DFT results

- BaAg2As2 (I4/mmm): PBEsol+D3(BJ) density of electronic states g(E) within roughly 0.2 eV on either side of the Fermi level 0.420 states/eV per atom
- MgNb2O5 (Cmcm): HSE06 hybrid DFT calculated VBM–CBM gap 1.1 eV
- Zr2S (P63/mmc), +1.5% uniaxial strain along [0001], other dimensions held: r2SCAN meta-GGA average distance from each atom to its closest neighbor 2.670 Å, minimum first-shell coordination distance d_min of Zr 2.670 Å, maximum first-shell bond length around zirconium 2.670 Å
- Ba3Pd3Zn3AlSi2 (Cm): MACE-MPA-0 (machine-learned potential) (remark: without LO-TO splitting) highest optical phonon frequency at Γ 278 cm⁻¹